First-principles data

cubic lithium oxide chloride (Li₃OCl) (Pm-3m) (+0.75% isotropic strain within the (111) plane) was studied in GW (G0W0 from PBE), where its calculated E_gap equals 7.2 eV.

monoclinic Y₂GeSiO₇ (Cm) ([001] axis strained uniaxially by -1.5%) was studied in vdW-DF-cx, where its calculated E_gap equals 4.4 eV.

trigonal InB₂PAs₂ (P3m1) was studied in HSE06, where its calculated E_gap equals 0.5 eV.

rhombohedral ordered Ge₀.₅Si₂.₅N₄ (R-3m) (ε_biax = -3% in the (0001) plane, all other strains zero) was studied in HSE06@PBE, where its calculated E_gap equals 4.1 eV.

Within vdW-DF-cx, hexagonal AlPN₂ (P-6m2) is found to have a calculated E_gap of 0.0 eV.

Within PBEsol, monoclinic WNb₅ (P2/m) is found to have a calculated E_gap of 0.0 eV.

SnSi5C6 (P3m1) (+1% uniaxial strain along [0001]) was studied in HSE06@PBE, where its calculated E_gap equals 1.7 eV.

Within rev-vdW-DF2, BiMnS3 (C2/m) is found to have a calculated E_gap of 0.4 eV.

monoclinic ZnC₂Se₂ (Pc) (ε_biax = +2.4% in the (010) plane, all other strains zero) was studied in PBEsol, where its calculated E_gap equals 0.0 eV.

Within r2SCAN+D3(BJ), trigonal TiSn₂S₄Se₂ (P3m1) (shear strain of +4.5% between the [1-100] and [0001] directions) is found to have a calculated E_gap of 0.4 eV.

Within GFN1-xTB (tight binding), hexagonal ordered WS₀.₅Se₁.₅ (P-6m2) ([11-20] axis strained uniaxially by -3%) is found to have a calculated E_gap of 0.5 eV.

cubic PbHfMoO₆ (F-43m) was studied in PBE0@PBE, where its calculated E_gap equals 3.7 eV.